Ni2PtFe (Cmmm, #65) | PBEsol | ΔH_f -0.08 eV/atom